Computed values

[r²SCAN+rVV10] monoclinic GaSc3SeTe5 (Pm): atomic volume = 28.9 Å³ per atom